Relaxed structures from a DFT study of the gas-phase silylation Al(CH3)2Cl + Si2Cl6 → Al(SiCl3)(CH3)Cl + SiCl3CH3

They can include metastable forms and fragments. Learned potentials proposed many of the starting structures.

The products' complex (1 Al, 2 C, 7 Cl, 6 H and 2 Si atoms, singlet), relaxed in ωB97X-D3(BJ):
18
pbc="F F F"
Al 1.214 0.715 0.15
C 2.455 0.585 1.631
H 2.956 -0.397 1.656
H 1.959 0.745 2.603
H 3.245 1.348 1.531
C -3.157 0.128 0.856
H -4.142 0.218 0.374
H -2.688 1.12 0.914
H -3.29 -0.277 1.87
Cl -0.23 2.273 0.118
Cl 3.973 0.139 -2.154
Si 1.926 -0.061 -2.042
Cl 1.538 -2.059 -2.352
Cl 1.167 0.949 -3.658
Si -2.105 -0.997 -0.134
Cl -0.243 -1.202 0.825
Cl -2.834 -2.884 -0.188
Cl -1.742 -0.345 -2.001
